{"formula": "Al3InO6", "sg": "R3", "xc": "PBEsol", "electron effective mass [m_e]": 0.36}
{"formula": "monoclinic CaGa₄O₇", "sg": "No. 15", "case": "+2% biaxial strain in the (001) plane, other dimensions held", "xc": "PBE+D3", "electron effective mass [m_e]": 0.35}